DFT results

| compound | case | method | remark | quadrupole coupling C_Q of ¹⁷O [MHz] |
|---|---|---|---|---|
| InGaZnO₄ (amorphous, quench rate = 3 K/ps) | O atom (bonded to 2 In and 1 Zn; 3.16 Å from the defect) at interstitial H (charge -1; as a hydroxyl; nearest metals Ga at 2.5 Å, Zn at 2.5 Å, In at 2.6 Å, In at 2.6 Å and Zn at 3.3 Å) | HSE06 on r2SCAN geometries | such values missed their lab check; a learned potential made the glass; it may ionize in a larger cell; metals trap two of the electrons, and in HSE06 such forms are almost never as stable as charge +1 | 4.35 |